Experimentally, Cr2O3 (R-3c) has a formation enthalpy of -1140 kJ/mol. When Cr2O3 (space group Fddd) is calculated with r²SCAN+U, the E_form is -2.29 eV/atom.
We ran DFT-r2SCAN on AcBa2BiO6 (space group Fm-3m) and found that its volume is 18.1 Å³/atom.
When BaEuSi2Zn2 (space group P-3m1) is calculated with DFT-r2SCAN, the compression modulus is 54 GPa.
When CoO2Rb (orthorhombic, Pbca) is measured, the density is 4.46 g/cm³ (powder, directly measured, not X-ray density). When CoO2Rb (space group Ama2) is calculated with r²SCAN+U, the theoretical density is 4.00 g/cm³ and the energy relative to the most stable decomposition products is 23 meV/atom.
We ran DFT-r2SCAN on Li8S9Ta2 (space group P-1) and found that its volume is 21.7 Å³/atom.
When CsPtTl (space group Pnma) is calculated with DFT-PBE, the net magnetic moment μ is 0.00 μB/atom.
We ran DFT-HSE06 on BiF7Lu2O (space group P1) and found that its calculated energy gap is 6.36 eV.
We ran DFT-r2SCAN on FeO6V2 (space group Pnnm) and found that its volume is 10.0 Å³/atom.